Simulation summary

According to DFT-PBEsol, SrCaTi2O6 (space group R3m, No. 160) has a ρ of 4.543 g/cm³, an avg. NN distance rNN of 2.008 Å, a unit-cell parameter a of 5.471 Å, a lattice parameter c of 13.51 Å and an average of the 12 shortest interatomic distances from the Sr site of 2.746 Å.
At the DFT-PBEsol level, CrMoN2 (space group P-3m1, No. 164) shows a ρ of 8.260 g/cm³, an avg. NN distance rNN of 2.051 Å, a unit-cell parameter a of 2.764 Å, a lattice parameter c of 5.348 Å and an average of the 6 shortest interatomic distances from the Cr site of 2.019 Å.